Computed values

Within HSE06, selenium at the oxygen position in wurtzite BeO (P6_3mc) is found to have a nearest-neighbor Se-Be distance (charge state +1) of 2.02 angstrom, a distance of the Se atom from the lattice site, charge +1 of 0.03 angstrom, a nearest-neighbor Se-Be distance (charge state 0) of 1.97 angstrom, a distance of the Se atom from the lattice site, charge 0 of 0.02 angstrom, a nearest-neighbor Se-Be distance (charge state -2) of 2.01 angstrom and a distance of the Se atom from the lattice site, charge -2 of 0.23 angstrom.